{"compound": "CaCo4Ge6", "space_group": "I-42m", "method": "r²SCAN", "(ρλ)_max (worst transport axis) [×10⁻¹⁶ Ω m²]": 56.8}
{"compound": "IrRuLa₄", "space_group": "Cmmm, no. 65", "method": "r²SCAN", "(ρλ)_max (worst transport axis) [×10⁻¹⁶ Ω m²]": 31.8}
{"compound": "Al₄RuY₂Ge₂", "space_group": "I4/mmm, no. 139", "method": "r²SCAN", "(ρλ)_max (worst transport axis) [×10⁻¹⁶ Ω m²]": 31.4}
{"compound": "Pt₇Zr", "space_group": "I4/mmm, no. 139", "method": "r²SCAN", "(ρλ)_max (worst transport axis) [×10⁻¹⁶ Ω m²]": 19.5}
{"compound": "Sc2MgAg3", "space_group": "P4/mmm", "method": "r²SCAN", "(ρλ)_max (worst transport axis) [×10⁻¹⁶ Ω m²]": 11.4}
{"compound": "SnAgBa₂", "space_group": "P2₁/m, no. 11", "method": "r²SCAN", "(ρλ)_max (worst transport axis) [×10⁻¹⁶ Ω m²]": 71.0}
{"compound": "CaCo3Ge2", "space_group": "P6/mmm", "method": "r²SCAN", "(ρλ)_max (worst transport axis) [×10⁻¹⁶ Ω m²]": 25.3}
{"compound": "Ga₄Ni₆Sr", "space_group": "P6̄m2, no. 187", "method": "r²SCAN", "(ρλ)_max (worst transport axis) [×10⁻¹⁶ Ω m²]": 17.2}